Simulation summary

| Formula | Symmetry | System | Method | Formation energy [eV] |
|---|---|---|---|---|
| YPt9Ga2 | P4/mmm | neutral Ga vacancy, 24-atom cell, from the pure elements | DFT (PBEsol) | 2.92 |
| V11Mo | Immm | neutral V vacancy (site 1 of 5), 24-atom cell, Mo-rich | r2SCAN meta-GGA | 2.90 |